amorphous mixed oxide of indium, gallium and zinc in the atomic proportions 2:1:2, O atom (bonded to 2 In and 2 Zn; 3.74 Å from the defect) at interstitial H (charge -1; as a hydroxyl; nearest metals Zn at 2.5 Å, In at 2.7 Å, In at 2.8 Å, In at 3.0 Å and Zn at 3.1 Å) | r2SCAN (remark: not checked against measurements; a learned potential made the glass; metals trap two of the electrons, and in HSE06 such forms are almost never as stable as charge +1; includes a lasting rearrangement of the glass; without the cell's charged background, about 0.2 eV higher per unit of positive charge; with the core hole its sign may differ) | initial-state O 1s binding-energy shift (relative to its element's mean in the defect-free film): -0.06 eV | initial-state O 1s binding-energy shift (relative to the same atom without the defect): 0.05 eV
Zr(NEtMe)4 adsorbed on GaN(0001), with NH2 on three in four of the top Ga atoms and NH3 on the rest, undissociated, 0.95 molecules/nm² | r2SCAN+rVV10 (remark: the slab has an unscreened polarization field) | shortest nonbonded distance from adsorbate H to surface H: 2.12 Å | largest change in Zr-N bond length on adsorption: 0.035 Å | largest change in C-C bond length on adsorption: 0.010 Å